| compound | symmetry | method | volume [Å³/atom] |
|---|---|---|---|
| RbSiH | P21/m | r²SCAN+rVV10 | 23.6 |